Calculated properties

crystal; space group; case; functional; remark; result
bond-breaking step that turns adsorbed CH3CCHC(CH3)O into adsorbed CH3C(O)CHCCH2 plus hydrogen adatom on Al/Ru-terminated RuAl(110); -; -; harmonic transition-state theory on RPBE//rev-vdW-DF2; -; "lg(k_fwd/s⁻¹) at 200 °C 10.8; lg(k_fwd/s⁻¹) at 300 °C 11.1; lg(k_fwd/s⁻¹) at 400 °C 11.4; log10 of the backward rate constant in site⁻¹ s⁻¹ at 300 °C and unit coverages 7.7"
amorphous In-Ga-Zn-O (In:Ga:Zn = 2:1:1); -; "O atom (bonded to 1 In, 1 Ga and 2 Zn; 2.85 Å from the defect) at an O vacancy with one H 2.6 Å away (charge -1; as H on metal; the missing O was bonded to 2 In and 2 Zn; the metals nearest to the vacant site are Zn at 1.6 Å, In at 1.9 Å, In at 2.1 Å, Zn at 2.5 Å and Zn at 3.5 Å)"; r²SCAN; "such values missed their lab check; a learned potential made the glass; metals trap two of the electrons, and in HSE06 such forms are almost never as stable as charge +1"; "¹⁷O NMR quadrupolar coupling parameter C_Q 3.05 MHz; quadrupolar asymmetry parameter η_Q 0.61"
amorphous Ga-Zn oxide (Ga:Zn = 1:1); -; "Ga atom (bonded to 4 O; 3.97 Å from the defect) at an O vacancy (charge 0; the missing O was bonded to 1 Ga and 2 Zn; nearest metals Ga at 1.4 Å, Zn at 1.5 Å, Zn at 1.8 Å, Ga at 3.3 Å and Ga at 3.4 Å)"; HSE06 on r2SCAN geometries; "such values missed their lab check; a learned potential made the glass; the sign means little, as η is near 1"; nuclear quadrupole coupling constant C_Q of ⁷¹Ga 13.5 MHz
V_Ga close to the coherent Al0.5Ga0.5N/GaN(0001) heterointerface, Al0.5Ga0.5N strained to GaN; -; 6.2 Å from interface 1 on the GaN side, GaN (0001) (Ga face) meets Al0.5Ga0.5N, 4 N bonded site, E_F − E_VBM(GaN) = 0, elemental reference α-Ga; HISS; "one site in one model; a hybrid's energy for a metal is a doubtful reference; not checked against measurements"; "formation energy of the 0 charge state 7.96 eV; formation energy of the -1 charge state 9.76 eV; formation energy of the -2 charge state 12.04 eV; formation energy of the -3 charge state 14.74 eV"
reaction MoH2Cp2* → MoH2(Cp)* + (Cp)* on Mo(321) precovered with 1.8 (Cp) per nm²; -; simulation cell of 1.67 nm² in the surface plane; RPBE//rev-vdW-DF2; the barrier may be far too high, as the path may not begin at the reactant's lowest pose; change in apparent activation energy relative to the clean surface, both measured from the gas phase 2.33 eV
amorphous In-Ga-Zn oxide (In:Ga:Zn = 2:1:2); -; "Zn atom (bonded to 4 O; 3.48 Å from the defect) at an O vacancy (charge +2; the missing O was bonded to 3 In; nearest metals In at 2.3 Å, In at 2.4 Å, In at 2.5 Å, Zn at 3.2 Å and In at 3.4 Å)"; r²SCAN; "not checked against measurements; a learned potential made the glass; includes a lasting rearrangement of the glass; without the cell's charged background, about 0.2 eV higher per unit of positive charge; with the core hole its sign may differ"; "initial-state chemical shift of the Zn 1s binding energy from its mean in the defect-free film 0.41 eV; Zn 1s binding energy shift in the initial-state approximation, relative to the same atom without the defect 0.24 eV"
silicon vacancy defect on the (101)-oriented surface of ThSi2-type LaSi2 terminated by Si atoms; -; ideal truncation of the bulk crystal; GGA-PBEsol; "the same calculation in r2SCAN missed its lab check on pure metals' adatoms; its lowest form is 2 × Si vacancy plus Si adatom; a lower form of the defect may exist; may not be converged with the cell's size; another, rearranged cut of this plane is lower; this ideal face wouldn't be stable in equilibrium"; "diffusion barrier E_m along [010] 1.39 eV; migration barrier along [010] relative to the lowest metastable state on the path 1.13 eV; E‡ for migration parallel to [010], relative to the unreconstructed defect configuration 0.88 eV"
amorphous In-Ga-Zn-O (In:Ga:Zn = 3:1:2); -; "O atom (neighbours Ga at 1.92 Å (which has 5 O), Zn at 2.07 Å (4 O), In at 2.12 Å (4 O), Zn at 2.25 Å (5 O); 3.31 Å from the defect) at an O vacancy (charge 0; the missing O was bonded to 3 In; nearest metals In at 1.9 Å, In at 1.9 Å, In at 2.3 Å, Zn at 3.5 Å and Zn at 3.5 Å)"; r²SCAN; "such values missed their lab check; a learned potential made the glass; the sign means little, as η is near 1"; "¹⁷O NMR quadrupolar coupling parameter C_Q 3.41 MHz; quadrupolar asymmetry parameter η_Q 0.87"
m-hafnium(IV) oxide; -; substitutional Sn impurity at the Hf site complexed with a substitutional Ba impurity at the Hf site, charge -1, spin 1/2, about C1 symmetry, nucleus: Ba with 8 O at 2.38 to 3.21 Å, part of the defect, 4.43 Å from the atom with the most spin; PBEsol on HSE06 geometries; the isotropic part lacks core polarization; "isotropic ¹³⁷Ba hyperfine coupling a 78.4 MHz; anisotropic ¹³⁷Ba hyperfine parameter b (A∥ = a + 2b) 29.4 MHz"
cubic perovskite strontium titanium trioxide; -; substitutional As impurity at the O site; r2SCAN with HSE06 band edges; "an unsure finite-size correction; a charge may not be stable; the host's gap is unsure; this method missed its lab check"; "(7+/6+) CTL above the VBM 0.66 eV; (7+/6+) CTL below the CBM 2.67 eV"
W2C (tungsten hemicarbide); P-31m, #162; N interstitial migration, ground state N on a C site with the C kicked out, highest saddle point for in-plane migration in (001), N coordinated by 4 W; r²SCAN; -; "N Bader charge -1.37 e; N Bader volume 9.4 Å³"
ZrO2(001) (monoclinic, hydroxylated, 7.5 bridging OH/nm²); -; those unreacted O-H bonds that were held in place (2 per cell) around the step O-H* + HfCl4 → O-HfCl3* + HCl, lateral cell size 1.1 nm²; finite-field PBEsol; "not checked against measurements; the product may have lower forms; each bond is taken as a local mode"; total IR absorption intensity of these bonds' stretches in the step's product state (E-field along the surface normal) 5 km/mol
gas-phase dissociative electron attachment e⁻ + MoO2H(iPr-amd) → MoO2H⁻ + iPr-amd; -; iPr-amd: N,N'-diisopropylacetamidinato; PBE0-D3(BJ)//ωB97X-D3(BJ); not checked against measurements; thermodynamic threshold (T = 0 K) 2.36 eV
CHOH/Ru(10-15) with 1.8 preadsorbed C6H5C2H5 per nm²; -; 1.69 nm² cell, PhEt: ethylbenzene; rev-vdW-DF2; -; "net adsorbate charge (Bader partitioning of the electron density) -0.36 e; work function shift upon adsorption 0.11 eV; largest harmonic frequency of the adsorbed species 3461 cm⁻¹"
indium zinc oxide (amorphous, 1 In per 2 Zn); -; "O atom (bonded to 1 In and 3 Zn; 3.36 Å from the defect) at an O vacancy with one H 2.9 Å away (charge -1; as H on metal; the missing O was bonded to 4 Zn; the metals nearest to the vacant site are Zn at 1.5 Å, Zn at 1.6 Å, Zn at 1.8 Å, Zn at 2.3 Å and Zn at 3.2 Å)"; r²SCAN; "such values missed their lab check; a learned potential made the glass; it may ionize in a larger cell; metals trap two of the electrons, and in HSE06 such forms are almost never as stable as charge +1"; "¹⁷O NMR quadrupolar coupling parameter C_Q -1.35 MHz; quadrupolar asymmetry parameter η_Q 0.46"
breaking of the Si-N bond in a cluster model of SiBN, SiF3-NHBH2, on reaction with HF2⁻ in the aqueous phase; -; plus 3 explicit H2O, etchant conc. 1 M, proceeding associatively; LC-ωPBE-D3(BJ)/SMD//B3LYP-D4; this method missed its lab check; "Gibbs free energy of the reactant complex relative to the separated reactants at 25 °C 26.0 kJ/mol; free energy of intermediate 1 (adduct) at 25 °C with respect to the separated reactants -14.3 kJ/mol; ΔG of the second intermediate vs. separated reactants (adduct, 25 °C) 32.2 kJ/mol; Gibbs free energy of the product complex relative to the separated reactants at 25 °C -87.6 kJ/mol"